Simulation summary

Crystal; Symmetry; Functional; Remark; Formation energy referenced to the Pa3̄ phases of SiN₂ and GeN₂ [meV/atom]
ordered Si₀.₅Ge₀.₅N₂; P2₁/c; MS1; doubtful: it includes the strain energy of another functional's geometry; 14.52